{"formula": "isolated Cu adatom on H-terminated Si(100)-(2×1) (one H per dimer atom)", "xc": "HSE06//r2SCAN+rVV10", "remark": "the same calculation in r2SCAN+rVV10 missed its lab check on barriers; the adatom is metastable, as it's lower once it enters or rearranges the surface; it may sink or react before it hops; it has partly or wholly broken a bond of the surface; may depend on the cell and k-mesh", "surface migration energy by the hopping mechanism, second easiest direction [eV]": 0.316}